{"compound": "orthorhombic PdPb4", "space_group": "Ccce", "method": "PET-OMAD-S (machine-learned potential)", "formation energy [eV/atom]": -0.13}
{"compound": "tetragonal Ta2WRu9", "space_group": "P4/mmm", "system": "neutral Ta-on-W antisite (Ta_W), 48-site supercell, all Δμ = 0 relative to the elemental phases", "method": "r2SCAN+SOC", "remark": "doubtful: it includes the strain energy of another functional's geometry", "E_form [eV]": -0.76}
{"compound": "Zr2Ge", "system": "(101)-cut slab, thickness: approx. 10 Å", "method": "PBEsol", "work function Φ [eV]": 3.48}
{"compound": "monoclinic Ba2Zr3O8", "space_group": "C2/m", "method": "SG4", "electron effective mass [m0]": 1.36}
{"compound": "orthorhombic Mo2Co3Si4", "space_group": "Imm2", "system": "(100) surface, 7.7 Å thick layer", "method": "r2SCAN", "γ_surf [J m⁻²]": 2.23}
{"compound": "InHS", "space_group": "P-1", "system": "neutral H vacancy, 24-atom cell, from the pure elements", "method": "rVV10", "E_form [eV]": 2.23}
{"compound": "rhombohedral CsPbAs", "space_group": "R3m", "method": "HSE06", "theoretical VBM–CBM gap [eV]": 0.73}
{"compound": "orthorhombic MoCuAl2", "space_group": "Cmmm", "system": "neutral Al-on-Mo antisite (Al_Mo), supercell of 32 atoms", "method": "r2SCAN", "average nearest-neighbor outward relaxation at the defect site [angstrom]": 0.004, "largest displacement of a host atom [angstrom]": 0.113}
{"compound": "hexagonal Zr5Pb3Sb", "space_group": "P63/mcm", "system": "neutral Zr-on-Pb antisite (Zr_Pb), supercell of 36 atoms", "method": "HISS", "D(E) averaged from about 0.4 eV below to about 0.4 eV above E_F [states/eV per atom]": 0.424}
{"compound": "tetragonal Ba2Mg4GaSn3", "space_group": "P-4m2", "system": "neutral Mg-site vacancy (V_Mg) (site 3 of 3), supercell of 30 atoms", "method": "r2SCAN", "D(E) averaged from about 0.4 eV below to about 0.4 eV above E_F [states/eV per atom]": 0.405}
{"compound": "tetragonal Cs4CaF5", "space_group": "I4/m", "method": "HSEsol", "D(E) averaged from about 0.2 eV below to about 0.2 eV above E_F [states/eV per atom]": 0.121}
{"compound": "Mg6PtIn2", "space_group": "P31m", "system": "Zn substituting for Pt, 1 in 6", "method": "PBEsol", "ΔE_sub [eV]": 1.65}